DFT results

amorphous In-Zn-O with In:Zn = 1:3, O atom (neighbours Zn at 1.94 Å (which has 4 O), Zn at 1.96 Å (4 O), Zn at 1.99 Å (5 O), Zn at 2.32 Å (5 O)), no defects, quench #4, broadening = 1 eV, energy calibrated to expt. ZnO peak by LAK with a full core hole on r2SCAN geometries (remark: such values missed their lab check; a learned potential made the glass) -> onset of the O K-edge absorption (where the cross-section reaches 0.25 Mb) 531.60 eV, centroid of the O K-edge absorption (over 528 to 548 eV) 538.49 eV, peak energy of the O K-edge absorption (1st of 2 peaks) 534.0 eV, peak energy of the O K-edge absorption (2nd of 2 peaks) 543.0 eV